Calculated properties

crystal	space group	functional	result
HfIrO6Sr2	Fm-3m	DFT-r2SCAN	density of states at the Fermi level 0.31 per eV per atom
OSr2Te	P4/nmm	r2SCAN+rVV10	electron effective mass 0.37 m0
Sc6PdIn2	P-62m	DFT-r2SCAN	magnetic moment per atom 0.37 Bohr magnetons per atom
AuCu2Ni	I-4m2	DFT-r2SCAN	average Bader volume of Ni 11.3 Å^3; average Bader volume of Cu 11.0 Å^3; average Bader volume of Au 17.6 Å^3